crystal  space group  system  functional  result
Cu2AgAsTe4  I-42m, No. 121  -  MACE-MPA-0 (machine-learned potential)  Voigt–Reuss–Hill shear modulus 11.05 GPa; VRH-averaged elastic modulus E 30.43 GPa; C11 54.63 GPa; C12 38.50 GPa; C13 34.92 GPa; C33 47.25 GPa
Hf2ZnN  P63/mmc  at 3 GPa  hybrid DFT (HSE06)  N(E) within ~0.2 eV of E_F 0.267 states/eV per atom
intermetallic Ti6CoCuRh4  I4/mmm, No. 139  -  PET-OMat-S (machine-learned potential)  formation energy -0.56 eV atom⁻¹
intermetallic Sc2Zn  I4/mmm, No. 139  -  OFR2  average volume per atom 20.4 Å³/atom
intermetallic CuAl  P2/m, No. 10  -  N12  N(E) within ~0.2 eV of E_F 0.327 states/eV per atom
Rb3RhH6  Fm-3m  -1.6% uniaxial strain along [110]  MVS  theoretical lowest direct band-gap energy E_dir 3.358 eV
ScRhTe  F-43m  +2.25% biaxial strain in the (001) plane, other dimensions held  rev-vdW-DF2  lowest optical-branch frequency at the BZ center (negative for an imaginary mode) 151.8 cm⁻¹
CaAg2  Imma  -  OFR2  N(E) within ~0.2 eV of E_F 0.381 states/eV per atom